| Formula | Symmetry | Theory | ΔH_f [eV per atom] |
|---|---|---|---|
| Ba2TaCu3P4 | P42/nnm | r²SCAN | -0.9 |
| Ca2CuZn2Sb3 | P63/mmc | HSE | -0.7 |